Simulation summary

1. sodium gallium oxide (NaGaO2) in R-3m: DFT-HSE06 computed energy gap 5.03 eV
2. GeO in P212121: DFT-r2SCAN computed energy gap 1.22 eV
3. calcium magnesium oxide (Ca3MgO4) in Cmmm: DFT-HSE06 computed energy gap 5.61 eV
4. Rb2SrZn2O4 in C2/m: DFT-HSE06 computed energy gap 3.45 eV
5. lithium palladium fluoride (Li2PdF6) in P4_2/mnm: DFT-HSE06 computed energy gap 4.29 eV
6. gallium molybdenum oxide (Ga2MoO6) in P4_2/mnm: DD-r2SCANH with spin-orbit coupling computed energy gap 2.34 eV
7. La4ZnSe3 in I4/mmm: r2SCAN+rVV10 computed energy gap 0.00 eV
8. silver zinc gallium telluride (AgZnGaTe3) in Cm: DFT-HSE06 computed energy gap 0.98 eV
9. Ag2In2TeSe3 in C2: DFT-HSE06 computed energy gap 0.91 eV
10. Sr2SiSe4 in P2_1/c: DFT-HSE06 computed energy gap 3.23 eV
11. rhombohedral HoOF: optB86b-vdW (remark: 4f levels left out) computed energy gap 5.11 eV
12. thorium platinum silicide (ThPtSi) in I4_1md: DFT-r2SCAN computed energy gap 0.00 eV